{"formula": "Y-doped, O-deficient tetragonal HfO₂ (P42/nmc) with Y on 6.25% of cation sites and compensating vacancies on 1.56% of O sites", "case": "epitaxially strained to the (001) plane of the polar phase at 0% biaxial strain, in its own lowest-energy orientation, single Hf₃₀Y₂O₆₃ SQS", "xc": "r²SCAN+rVV10", "remark": "not checked against measurements; the tetragonal cell is distorted, and is tetragonal only on average", "pseudocubic lattice parameter b_pc, with a_pc ≤ b_pc ≤ c_pc [Å]": 5.087}